Calculated properties

Si: the Si(001) surface with 2 Ge, 1 Sb and 1 Si added, structure b948b3 by PBEsol => energy relative to the initial configuration -1.63 eV
In2O3: In2O3 with 3 O and 1 H added, in charge state −1, structure b9f852 by r2SCAN => energy relative to the initial configuration -0.48 eV
Cu: the Cu(111) surface with 1 F and 2 S added, structure 967d62 by r2SCAN => energy relative to the initial configuration -0.23 eV
Al2O3: the α-Al2O3(0001) surface with 2 F and 2 H added, structure ed6f06 by PBEsol => energy relative to the initial configuration 0.98 eV
Ru: the Ru(0001) surface with 4 Cl added, structure c27e5b by PBEsol => energy relative to the initial configuration -3.25 eV
ZrO2: monoclinic ZrO2 with 1 Cl, 1 Nb and 1 O added, and 1 Zr removed, structure 30669a by PBEsol => energy relative to the initial configuration -1.03 eV
GaN: GaN with 1 Mg and 1 Zn added, and 2 Ga and 1 N removed, structure 791cac by r2SCAN => energy relative to the initial configuration -1.00 eV
HfO2: monoclinic HfO2 with 1 Al and 1 H added, and 1 Hf and 2 O removed, structure 83c0eb by PBEsol => energy relative to the initial configuration -2.89 eV
BN: monolayer hexagonal BN with 2 C and 2 O added, structure ba3880 by PBEsol => energy relative to the initial configuration 0.65 eV
single-layer MoS2 after addition of 2 C and 2 H and removal of 2 S (structure 659845) by PBEsol => energy relative to the initial configuration -0.31 eV
single-layer InSe after addition of 3 O and 1 Se (structure 851793) by PBEsol => energy relative to the initial configuration -0.24 eV
MoSe2: monolayer MoSe2 with 1 F, 1 Mo and 1 O added, and 1 Se removed, structure 5e9f6b by PBEsol => energy relative to the initial configuration 3.41 eV
SiC: 4H-SiC with 2 Al and 3 C added, and 2 Si removed, in charge state −1, structure 5e2050 by PBEsol => energy relative to the initial configuration 0.15 eV
SiO2: α-quartz with 1 N and 3 H added, in charge state +1, structure 4e62ba by PBEsol => energy relative to the initial configuration -1.23 eV